Computed values

| Crystal | Symmetry | Case | Method | Remark | Highest zone-center phonon frequency [cm-1] |
|---|---|---|---|---|---|
| Ta₄W | R3̄m | uniaxially strained by -3% along [112̄0] | HSE | without LO-TO splitting | 180 |
| CaTiNiAs₂ | I4̄m2 | - | GGA-PBEsol | without LO-TO splitting | 327 |